Simulation summary

* Hf3AlN2 in P63/mmc, neutral Hf-on-Al antisite, 48-atom cell: GGA-PBEsol D(E) averaged from about 0.4 eV below to about 0.4 eV above EF 0.354 states/eV per atom
* W-Rh-Sn compound WRh6Sn in P4/mmm, Ti_W, 1 in 4: r2SCAN+D3(BJ) D(E) averaged from about 0.4 eV below to about 0.4 eV above EF 0.652 states/eV per atom
* iridium germanide Ir5Ge7 in I4mm: SG4 D(E) averaged from about 0.4 eV below to about 0.4 eV above EF 0.391 states/eV per atom
* Rh-Pd compound Rh7Pd in Fm-3m, Ag_Pd, 1 in 4: GGA-PBEsol D(E) averaged from about 0.4 eV below to about 0.4 eV above EF 1.498 states/eV per atom
* Se3SiTe3Y8 in R-3m, S_Se, 1 in 6: HSE D(E) averaged from about 0.4 eV below to about 0.4 eV above EF 0.359 states/eV per atom
* tantalum niobium molybdenum selenide TaNb2MoSe8 in Pmm2: rev-vdW-DF2 D(E) averaged from about 0.4 eV below to about 0.4 eV above EF 0.647 states/eV per atom
* Pd-Ag-Zn compound Pd2AgZn in Fm-3m, Fe_Pd, 1 in 16: r²SCAN D(E) averaged from about 0.4 eV below to about 0.4 eV above EF 0.270 states/eV per atom, spin polarization around the Fermi energy -9.12 %, total magnetization of the cell 2.853 μ_B, largest local magnetic moment (spin contribution) 3.172 μ_B
* scandium germanide Sc3Ge4 in Cmcm, neutral Ge_i, 42-atom cell: HSE D(E) averaged from about 0.4 eV below to about 0.4 eV above EF 0.283 states/eV per atom
* tantalum titanium vanadium carbide Ta3Ti2VC6 in P-1, neutral H_i, 24-atom cell: r²SCAN D(E) averaged from about 0.4 eV below to about 0.4 eV above EF 0.306 states/eV per atom
* Pt5Pd3 in P4/mmm, neutral Pt vacancy (site 2 of 3), 32-atom cell: r2SCAN+SOC D(E) averaged from about 0.4 eV below to about 0.4 eV above EF 1.374 states/eV per atom
* La-Ru compound La3Ru in Pnma, Pt_Ru, 1 in 8: TASK D(E) averaged from about 0.4 eV below to about 0.4 eV above EF 0.965 states/eV per atom
* B3CaN6Sr4 in Im-3m, P_N, 1 in 12: vdW-DF-cx D(E) averaged from about 0.4 eV below to about 0.4 eV above EF 0.289 states/eV per atom
* RuGa2Al6 in P31m, neutral Al vacancy (13-fold site), 27-atom cell: vdW-DF-cx D(E) averaged from about 0.4 eV below to about 0.4 eV above EF 0.327 states/eV per atom
* Y-Pd-Sn compound YPdSn in P31m, Ni_Pd (next to 6 Sn and 3 Y), 1 in 9: v2-sregTM D(E) averaged from about 0.4 eV below to about 0.4 eV above EF 0.411 states/eV per atom
* La4Rh3 in I-43d, neutral Rh interstitial, 28-atom cell: GGA-PBEsol (remark: doubtful: the average over energy may be far from the value at the Fermi level itself, and can even change the other way) D(E) averaged from about 0.4 eV below to about 0.4 eV above EF 0.592 states/eV per atom
* Ti5NbCo6 in C2/m, Ir substituting for Co (next to 5 Co, 2 Nb and 6 Ti), 1 in 12: r²SCAN D(E) averaged from about 0.4 eV below to about 0.4 eV above EF 0.796 states/eV per atom
* Y-Rh-Sn compound YRh2Sn in P6_3/mmc, Sb_Sn, 1 in 8: GGA-PBEsol D(E) averaged from about 0.4 eV below to about 0.4 eV above EF 0.744 states/eV per atom
* N2PW3 in R32: HSE D(E) averaged from about 0.4 eV below to about 0.4 eV above EF 0.443 states/eV per atom
* YSi3 in I4/mmm, Sn substituting for Si (site 2 of 2), 1 in 24: r2SCAN+rVV10 D(E) averaged from about 0.4 eV below to about 0.4 eV above EF 0.344 states/eV per atom
* calcium palladium silicide Ca2Pd6Si in R-3m, Ge_Si, 1 in 4: GGA-PBEsol D(E) averaged from about 0.4 eV below to about 0.4 eV above EF 0.234 states/eV per atom
* iridium silicide Ir3Si in I4/mcm, Cd_Ir (12-fold site), 16.7% Cd: MS-PBEl D(E) averaged from about 0.4 eV below to about 0.4 eV above EF 0.475 states/eV per atom
* V-Fe-Pt compound V3FePt12 in P4/mmm: PBEsol+SOC D(E) averaged from about 0.4 eV below to about 0.4 eV above EF 1.109 states/eV per atom, largest local magnetic moment (spin contribution) 3.216 μ_B, maximum absolute local orbital moment 0.087 μ_B
* Zr-Ru-Rh compound Zr3RuRh2 in P4/mmm: HLE17 D(E) averaged from about 0.4 eV below to about 0.4 eV above EF 0.886 states/eV per atom
* Ta-Nb-Mo compound TaNbMo2 in P4/mmm, W_Mo, 25% W: GGA-PBEsol D(E) averaged from about 0.4 eV below to about 0.4 eV above EF 0.694 states/eV per atom
* calcium iridium silicide CaIr2Si in I4_1/amd, Ge_Si, 1 in 8: r²SCAN D(E) averaged from about 0.4 eV below to about 0.4 eV above EF 0.432 states/eV per atom
* rock salt SSc in Fm-3m: GGA-PBEsol D(E) averaged from about 0.4 eV below to about 0.4 eV above EF 0.510 states/eV per atom
* orthorhombic FeO3Y in Pnma: GGA-PBEsol D(E) averaged from about 0.4 eV below to about 0.4 eV above EF 0.642 states/eV per atom, spin polarization around the Fermi energy -55.80 %, largest local magnetic moment (spin contribution) 2.389 μ_B
* YAu2Al4Si in P4/nmm, In substituting for Au (5-fold site), 1 in 8: GGA-PBEsol D(E) averaged from about 0.4 eV below to about 0.4 eV above EF 0.254 states/eV per atom
* hafnium molybdenum arsenide HfMoAs in P31m: HSE12s D(E) averaged from about 0.4 eV below to about 0.4 eV above EF 0.314 states/eV per atom
* ZrPd6Au2 in C2/m, neutral Zr vacancy, 36-atom cell: HSE D(E) averaged from about 0.4 eV below to about 0.4 eV above EF 0.398 states/eV per atom
* zirconium zinc antimonide Zr5ZnSb3 in P6_3/mcm, neutral Zn_Zr (8-fold site), 36-atom cell: GGA-PBEsol D(E) averaged from about 0.4 eV below to about 0.4 eV above EF 0.529 states/eV per atom
* As3GeLa6S2 in P-1, Al_As (site 2 of 2), 1 in 9: GGA-PBEsol D(E) averaged from about 0.4 eV below to about 0.4 eV above EF 0.402 states/eV per atom